Crystal  Symmetry  System  Theory  Remark  Result  lab value
germanium nitride (Ge3N4)  I-43d  neutral Ge vacancy defect, 28 atoms/cell  DFT-PBE  -  calculated widest gap near the Fermi level 0.733 eV; calculated gap between filled and empty levels 0.116 eV  -
ScSi2NbO8  I-4m2  neutral Nb-on-Si antisite (site 2 of 2), 36-atom cell  DFT-HSE06  -  calculated widest gap near the Fermi level 3.974 eV; calculated gap between filled and empty levels 0.000 eV; net spin moment of the cell 0.998 μB; largest spin moment on one atom 0.312 μB  -
Ga2SeS  P-6m2  neutral Ga interstitial, 32-atom cell  r2SCAN+D3(BJ)  -  calculated widest gap near the Fermi level 1.262 eV; calculated gap between filled and empty levels 0.000 eV  -
rutile hafnium oxide  -  neutral O vacancy defect, 24 atoms/cell  PBE0@PBE  -  calculated widest gap near the Fermi level 3.433 eV; calculated gap between filled and empty levels 2.773 eV  undoped HfO2 (phase not stated): band gap = 5.8 eV
ordered Ga0.25Al0.75As  Pm  -  PBE+D3(BJ)  -  calculated widest gap near the Fermi level 1.191 eV; calculated gap between filled and empty levels 1.191 eV  Ga0.25Al0.75As (alloy, F-43m): band gap = 2.0 eV (300 K, indirect, Schottky barrier photoresponse)
SnGeSTe  R3m  -  revTPSS  -  calculated widest gap near the Fermi level 0.431 eV; calculated gap between filled and empty levels 0.431 eV  -
W4S7Se  Pm  -  rev-vdW-DF2  -  calculated widest gap near the Fermi level 0.945 eV; calculated gap between filled and empty levels 0.945 eV  -
6H-silicon carbide  -  -  DFT-PBEsol  -  calculated widest gap near the Fermi level 1.905 eV; calculated gap between filled and empty levels 1.905 eV  band gap = 3.0 eV (6H, 300 K)
HfTiO4  Pmc21  N substituting for O (next to 2 Ti), 12.5% N  PBE0  doubtful  calculated widest gap near the Fermi level 2.332 eV; calculated gap between filled and empty levels 2.332 eV  HfTiO4 (orthorhombic, Pbcn): optical gap = 3.42 eV (film, annealed, indirect allowed transition, XPS Hf:Ti 0.38:0.62, optical absorption)
Ga2AlAs3  Cm  neutral Al-on-Ga antisite defect, 30 atoms/cell  HSE06@PBE  -  calculated widest gap near the Fermi level 1.960 eV; calculated gap between filled and empty levels 1.960 eV  -
Mo4S5Se3  P3m1  W substituting for Mo (site 1 of 4), 1 in 12  HSE06@PBE  -  calculated widest gap near the Fermi level 1.010 eV; calculated gap between filled and empty levels 1.010 eV  -
In3GaSe3S  P3m1  -  DFT-HSE06  -  calculated widest gap near the Fermi level 1.315 eV; calculated gap between filled and empty levels 1.315 eV  -